DFT results

Within PBE, for the best-conducting or the mean polarisation, LiMgGa (P-62m) (wavelength: 250, thickness: 10) is found to have an energy ħω_pl of the lowest plasma resonance (highest-conductivity or mean polarisation) of 11.97 eV.
Within r2SCAN+rVV10, for the best-conducting or the mean polarisation, rock-salt InSb (Fm-3m) is found to have an energy ħω_pl of the lowest plasma resonance (highest-conductivity or mean polarisation) of 13.66 eV.
Within r2SCAN, for the best-conducting or the mean polarisation, Sc₄CI₅ (C2/m, #12) is found to have an energy ħω_pl of the lowest plasma resonance (highest-conductivity or mean polarisation) of 0.61 eV.
Within r2SCAN, for the best-conducting or the mean polarisation, CaLu₃Pd₄ (Im-3m, #229) is found to have an energy ħω_pl of the lowest plasma resonance (highest-conductivity or mean polarisation) of 10.98 eV.
Sc₃Hg₃CN (P3m1, #156) was studied in r2SCAN+rVV10, for the best-conducting or the mean polarisation (remark: above a zero of ε1 at 1.28 eV that is too damped to count), where its energy ħω_pl of the lowest plasma resonance (highest-conductivity or mean polarisation) equals 11.34 eV.
SrTl₅ (P-62m, #189) was studied in r2SCAN, for the best-conducting or the mean polarisation (remark: above a zero of ε1 at 0.64 eV that is too damped to count), where its energy ħω_pl of the lowest plasma resonance (highest-conductivity or mean polarisation) equals 9.96 eV.
Li₆Pt₇Al₁₆ (R-3m, #166) was studied in r2SCAN, for the best-conducting or the mean polarisation (remark: above a zero of ε1 at 2.32 eV that is too damped to count), where its energy ħω_pl of the lowest plasma resonance (highest-conductivity or mean polarisation) equals 19.40 eV.
Within r2SCAN, for the best-conducting or the mean polarisation, LiYAu₂ (Fm-3m, #225) is found to have an energy ħω_pl of the lowest plasma resonance (highest-conductivity or mean polarisation) of 11.89 eV.
Y₃Sc₆Tl₂PbC₃ (P4/mmm, #123) (wavelength: 633, thickness: 10) was studied in r2SCAN, for the best-conducting or the mean polarisation (remark: above a zero of ε1 at 0.36 eV that is too damped to count), where its energy ħω_pl of the lowest plasma resonance (highest-conductivity or mean polarisation) equals 13.68 eV.
NbTe₄ (niobium tetratelluride) (P4/mcc, #124) (wavelength: 633, thickness: 10) was studied in r2SCAN, for the best-conducting or the mean polarisation, where its energy ħω_pl of the lowest plasma resonance (highest-conductivity or mean polarisation) equals 0.78 eV.
Within r2SCAN, for the best-conducting or the mean polarisation, ScRh₆Ir (Fm-3m, #225) is found to have an energy ħω_pl of the lowest plasma resonance (highest-conductivity or mean polarisation) of 9.69 eV.
Sr₂Ru₂Ge (Immm, #71) was studied in r2SCAN, for the best-conducting or the mean polarisation (remark: above a zero of ε1 at 2.61 eV that is too damped to count), where its energy ħω_pl of the lowest plasma resonance (highest-conductivity or mean polarisation) equals 12.10 eV.